DFT results

| formula | space group | case | method | remark | substitution energy [eV] |
|---|---|---|---|---|---|
| Sc₃AlO₆ | Cmc2₁, orthorhombic | substitutional Cl on the O site (site 2 of 4), 1-in-24 replacement | HSE06 | doubtful: it includes the strain energy of another functional's geometry | 6.12 |
| ScFeCo₂Sb₂ | Pmn2₁, orthorhombic | substitutional Pd on the Co site (next to 1 Fe, 4 Sb and 3 Sc), 1-in-8 replacement | PBEsol | - | -0.50 |
| cadmium carbodiimide | R3̄m, rhombohedral | substitutional Zr on the Cd site, 1-in-8 replacement | optB86b-vdW | doubtful: it includes the strain energy of another functional's geometry | -1.64 |
| Zr₆CuGa₂ | P31m, trigonal | substitutional Cd on the Ga site, 1-in-12 replacement | optPBE-vdW | doubtful: it includes the strain energy of another functional's geometry | 1.37 |
| TiCoNiZn | F-43m | Pt substituting for Co, 1 in 8 | PBEsol | - | -0.79 |
| MgAg₂SnSe₄ | I4̄, tetragonal | substitutional Pb on the Sn site, 1-in-4 replacement | LDA+SOC | - | 0.85 |
| Sr₃CaIrO₆ | R3̄c, rhombohedral | substitutional F on the O site, 1-in-24 replacement | r2SCAN | doubtful: the cells may differ in a second way, such as a distortion that only some of them made, so their differences needn't come from the stated change | -1.33 |
| MgZrRh | P4/nmm, tetragonal | substitutional In on the Mg site, 1-in-18 replacement | HSE06 | - | -0.21 |
| TiAu₂Cu | P4/mmm, tetragonal | substitutional Pd on the Au site, 1-in-16 replacement | BEEF-vdW | doubtful: it includes the strain energy of another functional's geometry | -0.32 |
| wurtz-stannite Ag₂CdSiS₄ | - | substitutional As on the S site (site 1 of 3), 1-in-16 replacement | PBEsol | - | 1.75 |
| U3Fe2PtGa3 | P3 | Cu substituting for Fe (next to 6 Ga and 3 U), 1 in 6 | LDA | doubtful | 0.64 |
| W3MoS4Se2Te2 | P3m1 | As substituting for S (site 4 of 4), 1 in 16 | r²SCAN+D3(BJ) | - | 1.69 |
| Hf₂Zr₃CrN₆ | P3̄m1, trigonal | substitutional Mo on the Hf site, 1-in-6 replacement | MACE-MPA-0 (machine-learned potential) | - | 2.99 |
| Ca₂LaAgF₈ | I4/mmm, tetragonal | substitutional Sr on the Ca site, 1-in-4 replacement | SG4 | - | -0.04 |
| NbSiSe | P4/nmm, tetragonal | substitutional Zn on the Si site, 1-in-8 replacement | r²SCAN+D3(BJ) | - | 0.70 |
| pyrochlore Lu2Ge2O7 | Fd-3m | Ga substituting for Ge, 1 in 8 | PET-OMat-S (machine-learned potential) | - | 0.96 |
| SrScP | P4/nmm, tetragonal | substitutional B on the P site, 1-in-8 replacement | HSE06 | - | 2.98 |
| Fe5Pt4Ni4 | P-1 | Co substituting for Fe (next to 4 Fe, 3 Ni and 5 Pt), 1 in 10 | PET-OMat-S (machine-learned potential) | - | 0.02 |
| Zr3Pt4Si4 | C2/m | Al substituting for Si (next to 6 Pt and 3 Zr), 1 in 12 | PBEsol | doubtful: it relaxed to a cell whose proportions differ from the given one's by over 8% | -0.05 |
| Sr₂Zn₄GeSi₃ | P4̄m2, tetragonal | substitutional In on the Si site (4-fold site), 1-in-12 replacement | HSE06 | - | -0.14 |
| Ag₂HgSnS₃Se | Cm, monoclinic | substitutional O on the S site (site 1 of 2), 1-in-12 replacement | SevenNet-0 (machine-learned potential) | - | -0.60 |
| Ti₃S₅Te | P3m1, trigonal | substitutional Sb on the Te site, 1-in-4 replacement | r²SCAN+D3(BJ) | - | 0.90 |
| alpha-SnO | P4/nmm | Si substituting for Sn, 1 in 16 | optB88-vdW | doubtful: it includes the strain energy of another functional's geometry | 0.05 |
| stannite copper cadmium tin selenide | - | substitutional N on the Se site, 1-in-16 replacement | LDA | doubtful: it includes the strain energy of another functional's geometry | 1.36 |
| Ti2WRu6Al3 | P-3m1 | Ag substituting for Ti, 1 in 6 | PET-OMat-S (machine-learned potential) | - | 3.94 |
| RhIrB2O6 | R-3 | Pb substituting for Ir, 1 in 4 | HSE06 | doubtful: it includes the strain energy of another functional's geometry | 1.21 |
| zinc telluride | F4̄3m, cubic | substitutional Zr on the Zn site, 1-in-16 replacement | LDA | doubtful: it includes the strain energy of another functional's geometry | 1.53 |
| YbAu₄ | C2/m, monoclinic | substitutional In on the Au site, 1-in-24 replacement | MS-B86bl | doubtful: it includes the strain energy of another functional's geometry | -0.17 |
| In₈PAs₃Sb₄ | Cm, monoclinic | substitutional Ge on the Sb site (site 2 of 4), 1-in-12 replacement | rev-vdW-DF2 | doubtful: it includes the strain energy of another functional's geometry | 0.57 |
| AgAl₄ | I4/mmm, tetragonal | substitutional Cd on the Ag site, 1-in-5 replacement | PBEsol | - | 0.61 |
| La₂Au₃GaAl₄ | C222, orthorhombic | substitutional Y on the La site, 1-in-6 replacement | r2SCAN | - | 0.33 |
| V₂CS₂ | R3̄m, rhombohedral | substitutional As on the S site, 1-in-14 replacement | PET-OMAD-S (machine-learned potential) | doubtful: it includes the strain energy of another functional's geometry | 1.28 |